First-principles data

| Crystal | Symmetry | System | Functional | Remark | Result |
|---|---|---|---|---|---|
| ordinary Si-Si bond with an additional hydrogen atom close to the interface between SiO2 and fully relaxed Si0.5Ge0.5(001) | - | in the Si0.5Ge0.5, 0.7 Å away from interface 2 | DFT-HSE06 | one site in one model; the passivant doesn't stay bonded at the defect | total spin magnetic moment (q = -1) 0.00 μB; shortest interatomic distance from the H atom to a bonded neighbour, Si, charge state -1 1.531 angstrom; IAO charge of the H atom, charge state -1 -0.17 e |
| N-(trimethylsilyl)dimethylamine on clean Ru(10-10) | - | 1.09 intact molecules per nm² | r²SCAN+rVV10 | at best metastable, as a reacted form is lower in r2SCAN+rVV10 | net charge of the adsorbed species by Bader partitioning 0.03 e; change in work function on adsorption (ΔΦ) -1.55 eV |
| AlN | F-43m | cleavage on the (111) plane, with a stepped cut in a cell of 6.18 × 6.18 Å at 60° | HSE06 on r²SCAN geometries | not checked against measurements; may depend on the slab's thickness | relaxed work of separation W_sep for the lowest-energy structure found with r2SCAN (both surfaces combined) 5.89 J m-2 |
| W at the Cu(111)/bilayer graphene coincidence interface | - | solute coverage of one atom per 0.66 nm², surface unit cells matched 12:13, relative rotation 16.1°, -1.5% and -1.5% strain on graphene | r²SCAN+rVV10 | the same calculation in r2SCAN missed its lab check; an idealized interface, with no sites tried inside the graphene | Rice-Wang change in cleavage work per impurity atom (negative when embrittling), impurity left on the Cu side of the cleaved interface 0.00 eV; solute-induced change in work of separation, with the solute on the Cu side after fracture 0.00 J m-2 |
| an O vacancy with added H near the interface of amorphous Hf0.5Zr0.5O2 on amorphous SiO2 | - | 0.3 Å into the amorphous Hf0.5Zr0.5O2 from interface 1 | HISS | one site in one model; a metastable level in HSE06; includes a wider rearrangement of the stack; its depth differs with its charge; the same calculation in HSE06 missed its lab check | (0/-1) charge transition level above the VBM of amorphous Hf0.5Zr0.5O2 4.03 eV |
| clean InAs(001)-(2×4)β2 | - | reaction PH3(g) → PH2* + H* (dissociative adsorption; PH2 goes to the In atom and H to the As atom) at a threefold atom at the trench's edge and the dimer atom that it bears (bare In and bare As), lateral cell area of 2.96 nm² | r²SCAN+rVV10 | - | interatomic distance of the newly created P-In bond in the reaction product 2.53 angstrom; interatomic distance of the newly created H-As bond in the reaction product 1.51 angstrom |
| the reaction CO* → C* + O* on Al/Co-terminated CoAl(110) precovered with 6.6 O per nm² | - | 0.91 nm² cell | rev-vdW-DF2 | not checked against measurements; the program warned about an electronic state | ΔE of reaction with adsorbates at infinite separation 0.04 eV |
| N vacancy close to the Si(001)/Si2N2O interface | - | 3-coordinated site (all Si) in amorphous Si2N2O, 1.4 Å away from interface 1 | TASK | one site in one model; a metastable level in HSE06; includes a wider rearrangement of the stack; the same calculation in HSE06 missed its lab check | (0/-1) charge transition level above the Si VBM 0.66 eV |
| monoclinic hafnium dioxide | - | defect pair of a substitutional S impurity at the O site and a substitutional Sn impurity at the Hf site, minimum-energy configuration at every charge state | DFT-HSE06 | not checked against measurements | lowest eigenvalue of the elastic dipole tensor in charge state +2, with the Fermi level at the VBM (positive for lattice expansion) 4.2 eV; median eigenvalue of Pij for q = +2 and EF = Ev (positive = lattice expansion) 11.2 eV; maximum eigenvalue of the elastic dipole tensor Pij for q = +2 and EF = E_VBM (positive = expansive) 17.5 eV |
| 4H-silicon carbide | P63mc, no. 186 | defect pair of a substitutional Cl impurity at the C site and a substitutional Ga impurity at the Si site, minimum-energy configuration at every charge state | DD-r²SCAN | not checked against measurements | P_min (q = 0), lowest principal value of the elastic dipole tensor Pij (P > 0 for expansion) 17.4 eV; intermediate principal elastic dipole component, charge 0 (sign convention: positive = expansive) 22.5 eV; largest principal value of the elastic dipole tensor in charge state 0 (positive for lattice expansion) 27.9 eV |
| interstitial O near the interface of SiO2 on 4H-SiC(11-20) | - | 1.0 Å into the amorphous SiO2 from interface 2, bonded to 2 Si at charge +2, bonded to 2 Si at charge -2 | TASK | one site in one model; its rebonding leaves an atom further out short of a bond; the same calculation in HSE06 missed its lab check | position of the 0/-2 charge transition level relative to the valence-band maximum of 4H-SiC 2.04 eV |
| MoOCl4 adsorbed on Si-terminated Mo3Si(110) precovered with 17.7 Mo per nm² | - | lateral cell area: 1.35 nm² | RPBE//rev-vdW-DF2 | the same calculation in rev-vdW-DF2 missed its lab check on clean surfaces; an adsorbed state may be short-lived; it may split as it lands | chemisorption or physisorption energy (negative if bound) -5.83 eV; ΔΔE_ads vs. clean surface (positive = weaker binding) -4.20 eV |
| hydroxylated wurtzite ZnO(0001), with 5.6 bridging OH per nm² | - | C atom (in C2H5; bonded to 2 H and C, and to Zn of the surface) of reacted ZnEt2 (split into C2H5Zn (on O) and C2H5 (on Zn)), coverage 0.92 per nm² | r²SCAN on r²SCAN+rVV10 geometries | the slab has an unscreened polarization field; other products may be lower | Bader charge on C in the ground state -0.22 e; q_Bader(C) with the core hole (hole charge included) -1.11 e; change in adsorbate Bader electron population from the ground state to the core-hole state (overestimates electron transfer) 0.38 |
| reaction Al(CH3)3* → Al(CH3)2* + CH3* on Al/Sc-terminated Al3Sc(111) precovered with 2.5 (MeCp) per nm² | - | lateral cell area: 2.03 nm² | RPBE//rev-vdW-DF2 | this method puts whole depositions too far uphill; the surface itself rearranges; may include a further rebuilding of the surface | ΔE of reaction with adsorbates at infinite separation 0.81 eV |
| W(CH3O)3Cl2···CH3OH precursor complex on the gas-phase protolysis pathway to W(CH3O)4Cl + HCl | - | S = 1/2 | ωB97X-D3(BJ) | - | H–Cl distance (bond formed in the reaction) 2.51 angstrom; H-Cl Mayer bond order (bond formed by the reaction) 0.04 |
| Si dangling bond (backed by three O) with added OH near the interface of SiO2 on Si(001) (model 2) | - | within non-crystalline SiO2, 2.6 Å from interface no. 1 | DFT-HSE06 | one site in one model; the site was built around H, so may be tight; a lower structure may be missing; its depth differs with its charge; not checked against measurements | passivation energy with atoms taken from or released to O2 and H2 molecules, EF at mid-gap of Si (negative exothermic) -5.51 eV; energy change on passivation by H2O, giving off 1/2 H2, with the Fermi level at the centre of the silicon band gap (negative if energy is released) -2.89 eV |